Computed values

(101)-oriented alpha-cristobalite SiO2 with 4.9 Q3 Si-OH surface sites per nm², band of the bend of OH bonded to Hf and Si (one mode per cell) at the reacting site before the step O-HfCl3* + H2S → O-HfCl2(SH)* + HCl (earlier: HfCl4 binds at O-H and loses Cl as HCl), computational cell 1.6 nm² in area
functional: rev-vdW-DF2
remark: not checked against measurements
IIR per cell (E ⊥ surface): 83 km/mol

Si(110), with one H on each top Si atom, band of the symmetric C-H stretch of CH3 bonded to Si (3 modes per cell) at the reacting site after the step Si-H* + SiMe3(NMe2) → Si-SiMe3* + HNMe2, 1.3 nm² cell
functional: r2SCAN+rVV10
remark: not checked against measurements; this method's intensities are noisy on Si and Ge, and weak ones by twofold or more; the product may have lower forms
IIR per cell (E ⊥ surface): 11 km/mol